Simulation summary

Q: What does DFT-PBEsol give for a phosphorus dopant on a sulfur site in TiSn3S4Te4 [C2/m] (1 in 12)?
A: The substitution energy is 1.64 eV.

Q: What does vdW-DF2 give for a sodium dopant on a hafnium site in HfNi2Si2 [I4/mmm] (1 in 5)?
A: The substitution energy is 1.44 eV.

Q: What does AM05 give for a titanium dopant on a gallium site (site 3 of 6) in Ga6AlP3As4 [Cm] (1 in 18) (remark: doubtful: it includes the strain energy of another functional's geometry)?
A: The substitution energy is 0.83 eV.

Task: estimate the r2SCAN+rVV10 result for a rhodium dopant on a platinum site (site 1 of 2) in VPt3S8 [P-3m1] (1 in 9) (remark: doubtful: it includes the strain energy of another functional's geometry).
Answer: substitution energy -0.02 eV

Q: What does DFT-PBEsol give for Zn substituting for Au (6-fold site) in Au7InSn2Sb2 [Fmmm] (1 in 14) (remark: doubtful)?
A: The substitution energy is 0.36 eV.

Q: What does r2SCAN+rVV10 give for a molybdenum dopant on a tungsten site in WRh3 [P63/mmc] (1 in 6)?
A: The substitution energy is 0.07 eV.

Task: estimate the DFT (LDA) result for a strontium dopant on a molybdenum site in Cr3Si-type trimolybdenum silicide (1 in 24) (remark: doubtful: it includes the strain energy of another functional's geometry).
Answer: substitution energy 4.60 eV

Q: What does DFT-r2SCAN give for a palladium dopant on a nickel site (site 2 of 3) in Ba6Ni5O15 [R32] (1 in 5) (remark: doubtful)?
A: The substitution energy is 1.08 eV.

Task: estimate the DFT-HSE06 result for a scandium dopant on a ruthenium site in B2 ruthenium monoaluminide (1 in 16).
Answer: substitution energy -0.01 eV

Q: What does optPBE-vdW give for a niobium dopant on a chromium site in cobalt(II) chromate [C2/c] (1 in 6) (remark: doubtful: it includes the strain energy of another functional's geometry)?
A: The substitution energy is -1.75 eV.

Task: estimate the DFT-HSE06 result for a rhenium dopant on a silicon site in CsCl-type ruthenium monosilicide (1 in 16).
Answer: substitution energy 3.66 eV

Task: estimate the DFT-PBEsol result for Li substituting for Ag (site 2 of 4) in Ag4Al7 [P1] (1 in 12).
Answer: substitution energy -0.35 eV

Q: What does DFT (LDA) give for a nickel dopant on a silver site in Ag2Zn7 [P-31m] (1 in 6) (remark: doubtful: it includes the strain energy of another functional's geometry)?
A: The substitution energy is -0.42 eV.

Q: What does DFT-PBEsol give for a chromium dopant on a tungsten site in Nb5WC3 [P3m1] (1 in 4)?
A: The substitution energy is 0.44 eV.

Task: estimate the PET-OMat-S (machine-learned potential) result for Cd substituting for Al in Co2FeAl [Fm-3m] (1 in 8).
Answer: substitution energy 2.61 eV

Task: estimate the DFT-PBEsol result for Si substituting for P in KMoPO5Cl [P4/nmm] (1 in 4).
Answer: substitution energy -1.27 eV

Task: estimate the optPBE-vdW result for a nitrogen dopant on an oxygen site (site 2 of 5) in LuScHfO5 [Cmc21] (1 in 20) (remark: doubtful: it includes the strain energy of another functional's geometry).
Answer: substitution energy 5.66 eV

Task: estimate the PET-OMAD-S+D3(BJ) (machine-learned potential) result for a lead dopant on an antimony site (11-fold site) in Ti2Ru3Sb2 [R3m] (1 in 14).
Answer: substitution energy 1.33 eV

Task: estimate the TM result for a silver dopant on a copper site in HCuOF [P21/c] (1 in 8) (remark: doubtful: it includes the strain energy of another functional's geometry).
Answer: substitution energy 1.53 eV

Q: What does SevenNet-0 (machine-learned potential) give for Au substituting for In in L12 Pt3In [Pm-3m] (1 in 8)?
A: The substitution energy is 1.75 eV.

Q: What does DFT (LDA) give for an indium dopant on a tin site in dicalcium stannate [Imma] (1 in 4) (remark: doubtful: it includes the strain energy of another functional's geometry)?
A: The substitution energy is 2.64 eV.

Task: estimate the DFT-PBEsol result for a zinc dopant on a copper site in Ni3CuAl6 [P3m1] (1 in 4).
Answer: substitution energy 0.64 eV

Q: What does DFT-r2SCAN give for a sulfur dopant on a tellurium site (site 2 of 2) in Nb2Te [C2/m] (1 in 12)?
A: The substitution energy is -1.19 eV.

Q: What does DFT-PBEsol give for Pb substituting for Ga in rock-salt GaTe [Fm-3m] (1 in 27)?
A: The substitution energy is 0.25 eV.